At the DFT-PBEsol level, monoclinic Pb$_{4}$SnS$_{2}$Te$_{3}$ (space group #12) ((001)-plane biaxial strain: -0.5%) shows an elastic strain energy of 0.494 meV/atom and an avg. in-plane stress (+ = tension) of -0.508 GPa.
According to CHGNet 0.3.0 (machine-learned potential), monoclinic In$_{3}$AlP$_{2}$As$_{2}$ (space group #8) (+4.5% biaxial strain in (100), no Poisson relaxation) has an elastic strain energy of 30.98 meV/atom and an avg. in-plane stress (+ = tension) of 4.018 GPa.
According to rev-vdW-DF2, trigonal Sc$_{2}$Ge$_{2}$Te$_{5}$ (space group #164) (-4.5% [1$\bar{1}$00] uniaxial strain, lateral dimensions fixed) has an elastic strain energy of 15.64 meV/atom and an applied uniaxial stress (σ > 0 for tension) of -3.981 GPa.
According to SevenNet-l3i5 (machine-learned potential), tetragonal Ni$_{3}$Cu (space group #139) (ε_[110] = +3%, uniaxial) has an elastic strain energy of 5.572 meV/atom and an applied uniaxial stress (σ > 0 for tension) of 5.097 GPa.
At the r2SCAN+D3(BJ) level, 2H-SnS$_{2}$ (space group #164) ((0001)-plane biaxial strain: -0.8%) shows an elastic strain energy of 1.615 meV/atom and an avg. in-plane stress (+ = tension) of -1.351 GPa.
According to DFT-PBEsol, trigonal InGa$_{2}$Al$_{3}$N$_{6}$ (space group #156) (ε_[0001] = -1%, uniaxial) has an elastic strain energy of 1.174 meV/atom and an applied uniaxial stress (σ > 0 for tension) of -3.107 GPa.
According to PET-MAD-S 1.6 (machine-learned potential), rhombohedral Y$_{2}$ScAlN$_{4}$ (space group #160) (shear strain of +3% between the [1$\bar{1}$00] and [11$\bar{2}$0] directions) has an elastic strain energy of 3.138 meV/atom and a shearing stress of 2.801 GPa.
At the EAM (force field) level, orthorhombic TaW (space group #65) (ε_[010] = -3%, uniaxial) shows an elastic strain energy of 13.67 meV/atom and an applied uniaxial stress (σ > 0 for tension) of -8.527 GPa.
According to SevenNet-l3i5 (machine-learned potential), Na2MnCl4 (space group Pbam) (+1.5% uniaxial strain along [001]) has an elastic strain energy of 0.554 meV/atom and an applied uniaxial stress (σ > 0 for tension) of 0.505 GPa.
At the PET-OMat-S (machine-learned potential) level, SnSi6Ge7 (space group R3) (+0.8% biaxial strain in the (0001) plane) shows an elastic strain energy of 1.424 meV/atom and an avg. in-plane stress (+ = tension) of 1.242 GPa.
According to DFT-r2SCAN, monoclinic Na$_{2}$ZnHfO$_{4}$ (space group #12) (shear strain of +1.2% between the [010] and [100] directions) has an elastic strain energy of 0.252 meV/atom and a shearing stress of 0.585 GPa.
At the PET-OMat-S (machine-learned potential) level, rhombohedral Cd$_{2}$PI (space group #160) (ε_[1$\bar{1}$00] = +1%, uniaxial) shows an elastic strain energy of 0.438 meV/atom and an applied uniaxial stress (σ > 0 for tension) of 0.418 GPa.